{"formula": "zircon-type holmium orthovanadate(110) surface", "case": "outermost layer 2 O, subsurface HoV, from the bulk band edges", "xc": "HSE", "remark": "4f levels left out", "E_vac − E_VBM [eV]": 9.0}
{"formula": "BaPO3F", "sg": "P21/c", "case": "(10-1) surface, ending in OF over F, from the bulk band edges", "xc": "r²SCAN", "E_vac − E_VBM [eV]": 6.9}
{"formula": "KPrSiS4", "sg": "P21", "case": "(10-4) surface, ending in K (out of K2Pr2Si2) over S, half a plane of K2Pr2Si2, 2 S, S, S, S, 2 S, KPr2Si2 (out of K2Pr2Si2) and 2 S, from the bulk band edges", "xc": "r²SCAN+rVV10", "remark": "4f levels left out", "E_vac − E_VBM [eV]": 4.3}
{"formula": "Cu2CdGeTeSe3(20-1) surface", "sg": "Cm", "case": "outermost layer Se, subsurface 2 Cu, from the bulk band edges", "xc": "r²SCAN+rVV10", "E_vac − E_VBM [eV]": 5.5}